Calculated properties

Within r2SCAN on r2SCAN+rVV10 geometries, an S atom (in C2H5S; bonded to C, and to Al of the surface; accepting an H bond from O) of reacted EtSH (split into C2H5S (on Al) and H (on O)) on bare α-Al2O3(1-102) (coverage 0.82 per nm²) (remark: other products may be lower) is found to have a Bader atomic charge q(S) in the electronic ground state of -0.74 e, a QTAIM charge of S in the presence of the core hole, including the hole's charge of -0.38 e and a number of electrons gained by the adsorbate on core-hole formation from Bader analysis, which overestimates the charge transfer of 0.22.

Within r2SCAN on r2SCAN+rVV10 geometries, an S atom (bonded to H and C, and to Cu of the surface) of intact adsorbed HexSH on pristine Cu(111) (surface coverage 0.67 nm⁻²) is found to have a Bader atomic charge q(S) in the electronic ground state of 0.01 e, a QTAIM charge of S in the presence of the core hole, including the hole's charge of -0.12 e and a number of electrons gained by the adsorbate on core-hole formation from Bader analysis, which overestimates the charge transfer of 0.57.

An aluminum-on-zinc substitution next to hydrogen in an interstitial position in zincblende SZn (defect charge of 0) was studied in r2SCAN meta-GGA, where its mean Bader charge per atom for 3 S atoms lying 2.4 Å from the defect center equals -1.14 e, its mean Bader charge per atom for 2 Zn atoms lying 2.7 Å from the defect center equals 0.97 e, its Bader charge of one Zn atom 2.8 Å from the defect center equals 0.97 e, its q_Bader(S) for one atom 3.4 Å from the defect center (lower of 2 distinct values at this distance) equals -1.07 e, its mean Bader charge on the 3 S atoms in the higher-valued of 2 groups at 3.4 Å from the defect centre equals -0.93 e and its mean Bader charge per atom for 4 Zn atoms lying 4.1 Å from the defect center equals 0.94 e.

Within r2SCAN meta-GGA, one additional S atom incorporated in an amorphous TaN matrix (in one cell, at the most stable site, with nearby atoms Ta 2.45, Ta 2.50, Ta 2.55, Ta 2.61, N 2.67, Ta 2.69, N 2.73, Ta 3.06 Å away) (remark: a most stable site has a host atom moved to another place, and a lower one may have been missed; a learned potential made the glass) is found to have an AIM charge of S of -1.12 e, an approximate V̄_S per atom of 14.4 Å3 and a max. host atom displacement (N moves most) of 3.52 Å.